Computed values

orthorhombic (Pca2_1) ZrO2(001) ferroelectric capacitor with Al(110) electrodes at zero bias, 8 cation planes thick, fcc Al strained to fit the film, abrupt single-domain model, polarization counted from cubic fluorite, polarized from bottom to top, with one O moved from the film's outermost layer into the electrode at the bottom interface, one per 80 Å², neutral cell | RPBE on r2SCAN+rVV10 geometries (remark: the same calculation in r2SCAN+rVV10 missed its lab check; the electrode is strained by up to 6.5%; an electrode reconstructed) | reaction energy for oxygen transfer from the film into the electrode: 0.84 eV
InGaZnO4 (amorphous, low density, 4.75 g/cm³), O atom (bonded to 1 Ga and 2 Zn; 2.67 Å from the defect) at an O vacancy holding two H (charge 0; as two H on metals; the missing O was bonded to 1 In and 3 Zn; nearest metals Zn at 1.8 Å, In at 1.9 Å, Zn at 2.0 Å, Zn at 3.2 Å and Zn at 3.2 Å) | HSE06 on r2SCAN geometries (remark: such values missed their lab check; a learned potential made the glass; includes a lasting rearrangement of the glass) | ¹⁷O NMR quadrupolar coupling parameter C_Q: 5.55 MHz
alpha-quartz germanium dioxide in P3121, hydrogen–vacancy defect pair (H_i–V_Ge), charge 0, C1 symmetry, local vibrational mode: the 3rd highest of 4, in a phonon gap | HSE06 at r2SCAN's lattice (remark: its lab check passed, but had no case like this; may lie within the host's longitudinal optical band) | harmonic vibrational wavenumber: 649 cm-1
single extra Co atom in B- and P-containing silicate glass (BPSG) with 3 B and 2 P per 14 Si, charge state q = -1, lowest-energy site per supercell, averaged over supercells | DFT (r2SCAN) (remark: the glass is a bond-switching model) | QB(Co): 0.95 e | total magnetic moment: 2 Bohr magnetons
V_As defect in the interface region of Al2O3 on In0.5Ga0.5As(110), 7.1 Å into the In0.5Ga0.5As from interface 1, the upper (110) face of In0.5Ga0.5As against Al2O3, at a site bonded to 2 Ga + 2 In, Fermi level at the VBM of In0.5Ga0.5As, against grey As | DFT (r2SCAN) (remark: one site in one model; not checked against measurements) | E_f (q = +1): 2.37 eV | E_f (q = 0): 2.83 eV | E_f (q = -1): 3.07 eV
amorphous gallium-zinc oxide (2:1 Ga:Zn), Ga atom (bonded to 4 O; 2.95 Å from the defect) at an O vacancy holding two H (charge +2; as one H on metal and a hydroxyl; the missing O was bonded to 2 Ga and 1 Zn; nearest metals Zn at 1.7 Å, Ga at 1.8 Å, Ga at 3.1 Å, Ga at 3.3 Å and Ga at 3.3 Å) | HSE06 on r2SCAN geometries (remark: such values missed their lab check; a learned potential made the glass; includes a lasting rearrangement of the glass) | C_Q (e²qQ/h) of ⁷¹Ga: -19.3 MHz
SiH3N(CH3)2 adsorbed on Ni/Si-terminated NiSi(111) precovered with 6.9 Cl per nm², 1.16 nm² cell | rev-vdW-DF2 | net Bader charge of the adsorbate: 0.22 e | change in surface work function after adsorption: -0.84 eV | highest adsorbate normal-mode frequency (harmonic approximation): 3024 cm-1
InAl3P4 in P-43m, Nb on Al's site, an ordered alloy | hybrid DFT (HSE06) | nearest-neighbour distance dNN of Nb (neighbour: P), charge +2: 2.40 Å | magnitude of the Nb displacement from its lattice site for defect charge +2: 0.02 Å | nearest-neighbour distance dNN of Nb (neighbour: P), charge +1: 2.43 Å | magnitude of the Nb displacement from its lattice site for defect charge +1: 0.01 Å | nearest-neighbour distance dNN of Nb (neighbour: P), charge 0: 2.46 Å | magnitude of the Nb displacement from its lattice site for defect charge 0: 0.01 Å
the aqueous equilibrium [TiO(H2O)5]²⁺ + C2H5NO2 ⇌ [Ti(C2H4NO2)(OH)(H2O)3]²⁺ + 2 H2O, ligand, in any protonation state: acetohydroxamate | ωB97M-V/SMD//B3LYP-D4 with 12 explicit outer waters plus a DLPNO-CCSD(T) correction found without them (remark: not checked against measurements, and ωB97M-V/SMD's mean absolute error on binding constants is 2.5 log units) | log K at 25 °C: -0.9
Bi_n (n = 4) on O-precovered Mo(110) (½ ML O in threefold hollows, 2×1 periodicity), most stable of the structures adsorbed flat | r2SCAN+rVV10 (remark: the flat form isn't level) | minimum Bi-Bi interatomic distance in the cluster: 3.03 Å | nearest-neighbour distance to surface O: 2.20 Å | cluster net charge from Bader analysis: 0.52 e | net Hirshfeld spin moment of the cluster: 0.0 Bohr magnetons | adhesion energy of the cluster to the support, without cluster relaxation energy (positive = attractive): 6.26 eV
Ta2AlC in P63/mmc, Bi migration by the vacancy mechanism, on Al's site, paired with a vacancy of Al | DFT (r2SCAN) | μ(Bi) at the transition state: 0 Bohr magnetons | relaxation volume at the saddle point: 7.0 Å³ | minimum Bi-Ta distance at the transition state: 2.85 Å | minimum Bi-Al distance at the transition state: 2.94 Å
2H-molybdenum disulfide in P63/mmc, titanium–fluorine defect pair (Ti_Mo–F_S), 2H polytype, at the measured lattice, charge -1, atom: Ti with 1 F at 2.17 Å and 5 S at 2.39 to 2.40 Å, part of the defect | HSE06 ΔSCF on r2SCAN geometries (remark: such values missed their lab check, which had only other elements) | Ti 2p XPS chemical shift vs. Ti on the Mo site (q = -2): 0.74 eV
Mn substituting for Al at the Σ7 (321)[-111] symmetric tilt grain boundary in CsCl-type RuAl, 3.0 solute atoms per nm² | DFT (LDA) (remark: the solute's site lies off the boundary plane) | magnetic moment of the Mn solute: 2.50 Bohr magnetons
gas-phase ligand exchange Sb(N(CH3)2)3 + AlH3 → SbH(N(CH3)2)2 + AlH2(N(CH3)2) | transition-state theory with Eckart tunneling on PW6B95-D3(BJ)//ωB97X-D3(BJ) (remark: not checked against measurements; in ωB97M-V at 300 °C it's limited by collisions, so only an upper bound; overstated, as the saddle lies below the reactants; the pair may be trapped as a complex) | log10(k∞/cm³ molecule⁻¹ s⁻¹) at 100 °C: -9.4 | log10(k∞/cm³ molecule⁻¹ s⁻¹) at 200 °C: -9.3 | log10(k∞/cm³ molecule⁻¹ s⁻¹) at 300 °C: -9.3 | log10(k∞/cm³ molecule⁻¹ s⁻¹) at 400 °C: -9.2
β-Si3N4(0001) with 6.0 NH2 and 6.0 NH per nm², band of the scissor of NH2 bonded to Si (5 modes per cell) at the reacting site before the step Ru(dmbd)(CO)3 → Ru(dmbd)(CO)2* + CO (dmbd = 2,3-dimethylbutadiene), 1.5 nm² cell | rev-vdW-DF2 (remark: such values missed their lab check in r2SCAN+rVV10) | intensity-weighted mean harmonic frequency: 1483 cm-1
amorphous gallium-zinc oxide (1:2 Ga:Zn), O atom (bonded to 2 Ga and 1 Zn; 2.91 Å from the defect) at interstitial H (charge +1; as a hydroxyl; nearest metals Zn at 2.3 Å, Zn at 2.5 Å, Ga at 2.6 Å, Zn at 2.8 Å and Ga at 2.9 Å) | LAK on r2SCAN geometries (remark: such values missed their lab check; a learned potential made the glass; includes a lasting rearrangement of the glass) | ¹⁷O NMR quadrupolar coupling parameter C_Q: 4.42 MHz
beta-gallium oxide, sulfur atom occupying an oxygen lattice site (S_O), three-coordinated O site next to two octahedral Ga, defect charge +2, S relaxed away from the ideal site, carrier scattering omitted, defect concentration 1×10²⁰ cm⁻³, average over directions | HSE06 (partly with r2SCAN force constants) + T-matrix and Boltzmann transport (remark: the same calculation in r2SCAN missed its lab check on dopants that give free carriers; the defect's scattering is probably a little low) | lattice thermal conductivity κL at 200 K: 19.7 W/m-K | lattice thermal conductivity κL at 400 K: 9.95 W/m-K | lattice thermal conductivity κL at 600 K: 6.82 W/m-K
interstitial H close to the interface of a nitrided SiO2 layer on 4H-SiC(11-20), 2.1 Å from interface 1 in a-SiO2, bonded to 1 N for q = +1 and to 1 Si for q = -1 | hybrid DFT (HSE06) (remark: one site in one model; its rebonding leaves an atom further out short of a bond; this method missed its lab check) | isotropic part of the C-13 hyperfine tensor on the atom with the most spin, charge state 0: 97.6 MHz
beta-silicon carbide, gold atom occupying a silicon lattice site (Au_Si), 3C polytype, charge +2, spin 1/2, about C3v symmetry, nucleus: Au with 4 C at 2.09 to 2.10 Å, part of the defect, 2.1 Å from the atom with the most spin | r2SCAN on HSE06 geometries (remark: transition-metal guests' couplings missed their lab check; the orbital term is left out, and may be large) | A_iso(¹⁹⁷Au): -69.3 MHz | ¹⁹⁷Au anisotropic hyperfine coupling b (A∥ = a + 2b): 22.1 MHz
HZO in Pc, fluorine–aluminum defect pair (F_O–Al_Hf), polar orthorhombic phase, Hf and Zr in alternate (001) planes, charge -1, spin 1/2, on the O site with 2 Hf and 1 Zr at a mean 2.11 Å, about C1 symmetry, nucleus: Al with 5 O at 1.89 to 2.00 Å and 1 F at 1.93 Å, part of the defect, 4.05 Å from the atom with the most spin | PBEsol on HSE06 geometries | ²⁷Al CQ: 4.46 MHz | local spin population from Voronoi analysis: 0.000 electrons
N-Ga3 dangling bond near the polar GaN/Si3N4 interfaces, 0.9 Å into the GaN from interface 2, the N face, (000-1), of GaN against Si3N4, total charge 0, reaction: N• + H2 → N-H + H | HISS (remark: one path at one site in one model; not checked against measurements) | reaction energy for infinitely separated reactants and products: -0.30 eV
one Se atom on suspended h-BN monolayer with a four-atom hole around a removed N and its three neighbours, 6 rim dangling bonds each capped by one H, at the point of landing | r2SCAN+rVV10 | vertical distance from the central plane of the sheet: 2.16 Å | Bader effective charge of Se: -0.23 e | atomic magnetic moment of Se, integrated over the PAW sphere: 0.00 Bohr magnetons | nearest-neighbour Se(guest)–N(sheet) separation: 2.03 Å | maximum displacement d_max of any atom in the sheet: 0.63 Å | total spin magnetic moment: 0.00 Bohr magnetons
α-cristobalite SiO2(101) with 4.9 single silanols per nm², band of the Si-O stretch of O bonded to Hf and Si (mixed with the Hf-O stretch of O bonded to Hf and Si; one mode per cell) at the reacting site after the step O-HfBr3* + H2O → O-HfBr2(OH)* + HBr (earlier: HfBr4 binds at O-H and loses Br as HBr), 1.6 nm² cell | r2SCAN+rVV10 (remark: such values missed their lab check in r2SCAN+rVV10; the product may have lower forms) | ω_harm: 1044 cm-1 | harmonic vibrational frequency upon H-to-D isotopic substitution: 1042 cm-1
Pca2₁ HfO2 with 12.5% Tm on cation sites, compensated by vacancies on 3.12% of O sites, fully relaxed at zero stress, one Hf28Tm4O62 special quasirandom structure, uniform switching path that exchanges the polar and spacer layers | DFT (PBEsol) (remark: the same calculation in r2SCAN+rVV10 missed its lab check; real films switch at far lower fields) | intrinsic coercive field from the maximum slope of the switching path, forward: 8.9 MV/cm | intrinsic Ec from the steepest slope of the path (backward): 3.8 MV/cm
O on N's site near the interface of SiO2 on Si3N4, 0.5 Å into the amorphous Si3N4 from interface 2, at a site bonded to 3 Si | hybrid DFT (HSE06) (remark: one site in one model; shallow levels aren't counted) | equilibrium charge state for EF = E_VBM of a-Si3N4: 1 e | stable charge state with the Fermi level at the conduction band minimum of a-Si3N4: -1 e
Sr/Mo co-substituted HfO2 (monoclinic, P21/c) with cation fractions of 6.25% and 6.25%, respectively, zero pressure, one Hf28Sr2Mo2O64 SQS | DFT (LDA) (remark: not checked against measurements) | calculated bandgap energy (counting any defect levels): 1.76 eV
Si(100)(2×1) with H–Si–Si–H dimers after replacement of H by I to a coverage of 5.1 × 10¹⁴ atoms/cm², recoil ejection of SiI from the surface, T = 0 K, supercell area 1.18 nm², one trajectory following a 28.13 eV outward normal recoil of the whole SiI species, with its Si atom 2.35 Å deeper than the topmost atom and 3 Si–Si bonds to the surface | r2SCAN molecular dynamics | potential energy gained by the system at time 66.31 fs: 7.65 eV | potential energy gained by the system at time 76.52 fs: 8.29 eV | potential energy gained by the system at time 127.59 fs: 9.11 eV | potential energy gained by the system at time 142.76 fs: 9.12 eV
Th diffusion along the Σ3 (112)[1-10] symmetric tilt grain boundary in fcc Ir | DFT (PBEsol) (remark: the same calculation in r2SCAN missed its lab check) | energy of substitutional Th relative to the lowest-energy Th configuration there: 0.09 eV | E(Th_Ir + V_Ir pair) − E(most stable Th state there): 0.00 eV
fluorinated monoclinic HfO2(-111) surface (18.3 F/nm²), surface Hf atom (bonded to 3 O and 4 F, and to O of the adsorbate; 2.1 Å below the adsorbate-free surface's top heavy atom) beside intact adsorbed CoCp(CO)2, θ = 0.76 nm⁻² | r2SCAN+rVV10 (remark: the surface is metastable, as it has a lower form; a bond of the surface opens) | min. Hf-O bond distance: 1.95 Å | longest Hf–O bond: 2.24 Å | min. Hf-F bond distance: 2.04 Å | longest Hf–F bond: 2.43 Å | d(Hf–O_ads): 2.32 Å
(110)-oriented ZnF2 surface, ligand transfer F* + AlCl2(CH3) → Cl* + AlFCl(CH3), which hands Cl to a top Zn atom (originally bonded to 5 F), lateral cell area of 1.65 nm² | HSE06-D3(BJ)//r2SCAN+rVV10 (remark: r2SCAN+rVV10 missed its lab check on barriers; no saddle was found) | activation barrier relative to the adsorbed state: 2.12 eV
Ni-decorated (11-24)[1-100] symmetric tilt grain boundary in hcp Ru, replacing Ru, 1.55 solute atoms per nm² | r2SCAN + Landauer transport (remark: this method missed its lab check on pure metals' clean boundaries; may not be converged) | ΔRA relative to the clean boundary: -0.003 fΩ m² | areal resistance: 0.740 fΩ m² | mean electron reflectivity: 56.6 % | G/A (Landauer): 0.7653 ×10¹⁵ S/m²
bare Co(0001) slab, surface Co atom (bonded to 9 Co, and to O and C of the adsorbate; 0.1 Å above the adsorbate-free surface's top heavy atom) beside the adsorbed product of the step W(CO)5* → W(CO)4* + CO* (earlier: W(CO)6 dissociates at its bond to CO), θ = 1.19 nm⁻² | r2SCAN ΔSCF on r2SCAN+rVV10 geometries (remark: its lab check passed, but had no case like this; the product may have lower forms; about the mean of a spin-split line) | Co 2p3/2 binding energy shift relative to the substrate peak: -0.10 eV | initial-state contribution to the Co 2p3/2 core-level shift relative to the substrate peak: -0.10 eV | Co 2p3/2 final-state shift vs. the substrate line: 0.00 eV